Calculated properties

[HSE06] h-boron nitride, C_B–V_B complex, at the measured lattice, charge 0, Cs symmetry: bond length C-N (the shortest at the defect) = 1.297 Å
[r2SCAN+rVV10] α-cristobalite SiO2(101) with 4.9 single silanols per nm², C atom (in C8H19MoN2S; bonded to N and 3 C; one of 2 alike) of the adsorbed product of the step O-Mo(NtBu)2(NMe2)* + H2S → O-Mo(NtBu)2(SH)* + HNMe2 (earlier: Mo(NtBu)2(NMe2)2 binds at O-H and loses NMe2 as HNMe2), coverage 0.61 per nm² (remark: the product may have lower forms): bond length C-N = 1.45 Å, bond length C-C = 1.53 Å, height above the adsorbate-free surface's top heavy atom = 2.7 Å